First-principles data

the BaZrO3/BaSnO3 heterojunction grown on BaZrO3(001) was studied in a dielectric-dependent hybrid + SOC (remark: this method failed a lab check: barrier for electrons), where its ΔE_c (BaSnO3 relative to BaZrO3) equals -2.613 eV.